DFT results

tetragonal ZrBrCl (100) surface (space group #129), 11.6 Å film; DFT-PBE; mean distance to the nearest neighbour: 2.626 Å; distance between the film's outermost nuclei: 10.74 Å; shortest distance between two atoms: 2.542 Å
monoclinic Bi3SbTe6 (space group #8), isolated sheet, 1 layer; PBE+D3(BJ); mean distance to the nearest neighbour: 3.055 Å; height between the outermost atoms: 7.557 Å; lattice constant a: 4.321 Å; lattice constant b: 7.494 Å
monoclinic CoPtNiAl3 (110) surface (space group #12), 4.9 Å film; DFT-PBE; mean distance to the nearest neighbour: 2.422 Å; distance between the film's outermost nuclei: 3.645 Å; shortest distance between two atoms: 2.387 Å
orthorhombic TiNiSi2 (100) surface (space group #31), 3.8 Å film; DFT-PBEsol; mean distance to the nearest neighbour: 2.357 Å; distance between the film's outermost nuclei: 2.260 Å; shortest distance between two atoms: 2.271 Å
rock-salt TiN (110) surface (space group #225), 13.5 Å film; DFT-PBE; mean distance to the nearest neighbour: 2.070 Å; distance between the film's outermost nuclei: 11.95 Å; shortest distance between two atoms: 1.986 Å
tetragonal FeGa3 (001) surface (space group #136), 13.1 Å film; DFT-PBE (remark: doubtful); mean distance to the nearest neighbour: 2.407 Å; distance between the film's outermost nuclei: 12.96 Å; shortest distance between two atoms: 2.333 Å
orthorhombic NbW2 (100) surface (space group #69), 6.4 Å film; DFT-PBE; mean distance to the nearest neighbour: 2.570 Å; distance between the film's outermost nuclei: 4.794 Å; shortest distance between two atoms: 2.490 Å
HfZr2N3 (space group P-3m1), (10-10) surface, 5.6 Å film; DFT-PBEsol; mean distance to the nearest neighbour: 2.072 Å; distance between the film's outermost nuclei: 4.231 Å; shortest distance between two atoms: 2.024 Å
tetragonal Ga3P2As (100) surface (space group #119), 7.8 Å film; DFT-PBEsol; mean distance to the nearest neighbour: 2.352 Å; distance between the film's outermost nuclei: 6.398 Å; shortest distance between two atoms: 2.322 Å
rutile WO2 (100) surface, 12.4 Å film; DFT-PBEsol; mean distance to the nearest neighbour: 1.940 Å; distance between the film's outermost nuclei: 12.53 Å; shortest distance between two atoms: 1.876 Å
monoclinic MgCd2ZnTe4 (010) surface (space group #8), 4.6 Å film; DFT-PBE; mean distance to the nearest neighbour: 2.693 Å; distance between the film's outermost nuclei: 3.068 Å; shortest distance between two atoms: 2.592 Å
ZnSiPAs (space group R3m), (11-20) surface, 5.7 Å film; DFT (LDA); mean distance to the nearest neighbour: 2.247 Å; distance between the film's outermost nuclei: 4.394 Å; shortest distance between two atoms: 2.154 Å